Computed values

formula	space group	theory	result
VU2Ba3O9	P-3m1, no. 164	r²SCAN+U	electron density of states mass 5.3 m_e; effective density of conduction states at 300 K 3.1e+20 per cm³; distance to the next conduction band of its spin 0.00 eV; hole mass 7.4 m_e; hole density of states mass 11 m_e; effective density of valence states at 300 K 9.1e+20 per cm³
TiEuSiO5	C2/c, no. 15	r²SCAN	electron density of states mass 3.3 m_e; effective density of conduction states at 300 K 1.5e+20 per cm³; distance to the next conduction band of its spin 0.00 eV; distance to the conduction bottom of the other spin 0.29 eV; hole mass 23 m_e; hole density of states mass 15 m_e